{"formula": "BaxSr1−xZrO3 (x = 0.5)/LaxY1−xLuO3 (x = 0.5) heterojunction on Ba0.5Sr0.5HfO3(001)", "xc": "a dielectric-dependent hybrid with spin–orbit coupling", "valence-band edge of Ba0.5Sr0.5ZrO3 above that of La0.5Y0.5LuO3 [eV]": -0.797, "calculated band gap of Ba0.5Sr0.5ZrO3 [eV]": 5.49, "calculated band gap of La0.5Y0.5LuO3 [eV]": 6.42}
{"formula": "F-43m InP(111)B with a R-3c Ga2O3(0001) overlayer", "xc": "r²SCAN+rVV10", "work of separation W_sep [J/m2]": 1.48, "shortest nearest-neighbor distance across the interface [Å]": 2.07, "dipole potential step across the interface [eV]": 0.780}
{"formula": "monoclinic Lu2MoO6", "sg": "C2/c", "xc": "r²SCAN", "rigidity modulus [GPa]": 58, "Young's modulus [GPa]": 152}
{"formula": "TiP", "sg": "P63/mmc", "case": "(10-10) surface", "xc": "r²SCAN", "specific surface energy [J/m2]": 1.38}
{"formula": "Fm-3m MgS(100) on P4/nmm ThOS(001)", "xc": "r²SCAN+rVV10 with HSE06 band edges", "valence-band edge of MgS above that of ThOS [eV]": 0.859, "conduction-band edge of MgS above that of ThOS [eV]": 2.85}
{"formula": "β-(InxGa1−x)2O3 (x = 0.125)/β-Al0.5In0.25Ga1.25O3 heterojunction on β-Al0.25In0.25Ga1.5O3(−201)", "xc": "a dielectric-dependent hybrid with spin–orbit coupling", "conduction-band edge of β-Al0.5In0.25Ga1.25O3 above that of β-In0.25Ga1.75O3 [eV]": 0.317, "calculated band gap of β-In0.25Ga1.75O3 [eV]": 4.80, "calculated band gap of β-Al0.5In0.25Ga1.25O3 [eV]": 5.07}
{"formula": "GaAs0.375Sb0.625/In0.375Al0.3125Ga0.3125As on In0.375Al0.3125Ga0.3125As(001)", "xc": "HSE06 with spin–orbit coupling", "conduction-band edge of In0.375Al0.3125Ga0.3125As above that of GaAs0.375Sb0.625 [eV]": -0.216, "valence-band edge of GaAs0.375Sb0.625 above that of In0.375Al0.3125Ga0.3125As [eV]": 0.785, "calculated band gap of GaAs0.375Sb0.625 [eV]": 0.684, "calculated band gap of In0.375Al0.3125Ga0.3125As [eV]": 1.25}
{"formula": "Fd-3m Si(111) covered by R-3m RbHoS2(11-20), fit 2", "xc": "r²SCAN+rVV10 with HSE06 band edges", "remark": "4f levels left out", "valence-band edge of RbHoS2 above that of Si [eV]": -2.07, "conduction-band edge of RbHoS2 above that of Si [eV]": -0.0319}